## single Mo adatom on the Cu_0.75Zr_0.25 top layer of Cu(100)
transition-state theory on RPBE results
remark: not checked against measurements; the adatom is metastable, as it's lower once it enters or rearranges the surface; functionals disagree on its spin; the added element's arrangement is assumed; the prefactor is assumed, and may be tenfold off
rate constant k_hop(25 °C) per path, easiest direction: 9.8e+08 s⁻¹
rate constant k_hop(100 °C) per path, easiest direction: 7.1e+09 s⁻¹
rate constant k_hop(250 °C) per path, easiest direction: 7.4e+10 s⁻¹
rate constant k_hop(400 °C) per path, easiest direction: 2.9e+11 s⁻¹

## single Cu adatom on the Ru_0.75Mo_0.25 top layer of Ru(0001)
transition-state theory on r²SCAN+rVV10 results
remark: not checked against measurements; the added element's arrangement is assumed
rate constant k_hop(25 °C) per path, easiest direction: 2.2e+08 s⁻¹
rate constant k_hop(100 °C) per path, easiest direction: 1.4e+09 s⁻¹
rate constant k_hop(250 °C) per path, easiest direction: 1.1e+10 s⁻¹
rate constant k_hop(400 °C) per path, easiest direction: 3.4e+10 s⁻¹

## single Pd adatom on a 1-ML pseudomorphic Pd film on Mo(110)
transition-state theory on PBEsol with r²SCAN+rVV10's prefactor results
remark: not checked against measurements; the added element's arrangement is assumed
rate constant k_hop(25 °C) per path, easiest direction: 1.4e+06 s⁻¹
rate constant k_hop(100 °C) per path, easiest direction: 2.3e+07 s⁻¹
rate constant k_hop(250 °C) per path, easiest direction: 6e+08 s⁻¹
rate constant k_hop(400 °C) per path, easiest direction: 3.6e+09 s⁻¹